HSE06 predicts that V2MoSe4Te2 [No. 156] has a theoretical energy gap of 0.00 eV.
PBEsol gives TiRu3CN3 [P3m1] (on the lattice of TiNb3CN3) a theoretical energy gap of 0.00 eV.
PBEsol+DMFT gives Ta2FeIr2CoAl2 [No. 115] a theoretical energy gap of 0.00 eV.
WC gives Cu [Fm-3m] (-1.5% uniaxial strain along [001]) a theoretical energy gap of 0.00 eV. In experiments on unstrained Cu (Fm-3m), the band gap is 0 eV (a metal, no gap).
HSE06 gives SnCd3SeTe3 [No. 38] (+1.5% shear strain between [100] and [010]) a theoretical energy gap of 0.54 eV.
rev-vdW-DF2 predicts that WTa2S2Se4 [No. 156] has a theoretical energy gap of 0.00 eV.
PBEsol predicts that CoCu [P-3m1] (at 10 GPa) has a theoretical energy gap of 0.00 eV.
r2SCAN gives BaCaRuBO6 [No. 216] (remark: not the ground state) a theoretical energy gap of 0.25 eV.